Computed values

formula & theory & remark & result \\
\hline
one tin atom adsorbed on a 1T-phase ZrS2 monolayer & r²SCAN+rVV10 & may depend on the cell and k-mesh & shortest distance to an S atom at the most stable adsorption site 2.60 Å; elevation above the unadsorbed surface's outermost atom at the energetically lowest site 1.57 Å; q_Bader at the most stable adsorption site 1.10 e; unsigned Hirshfeld spin moment of the adatom in its ground-state adsorption site 0.01 μB \\
a single W adatom on monolayer WS2 under 1.5% of biaxial tension & r²SCAN+rVV10 & - & nearest-neighbor S distance at the saddle point of the minimum-barrier hop 2.52 Å; saddle-point height over the outermost atom of the clean surface, lowest-energy hopping path 1.94 Å; Bader partial charge at the lowest-barrier hop's transition state 0.47 e; adatom local spin magnetic moment, magnitude, by Hirshfeld analysis at the saddle of the minimum-barrier hop 4.73 μB \\